compound & symmetry & case & theory & remark & result \\
\hline
Nb$_{8}$AsP$_{7}$ & Cmm2 & +1.6% (010) biaxial strain & GGA-PBEsol & without LO-TO splitting & highest-frequency Γ mode without LO–TO splitting 395 cm-1 \\
Nb$_{2}$Ta$_{2}$As$_{5}$P$_{3}$ & P1 & - & GGA-PBEsol & - & transverse acoustic velocity v$_{T}$ in polycrystalline form 3.561 km/s; Θ$_{D}$ (elastic) 456.8 K \\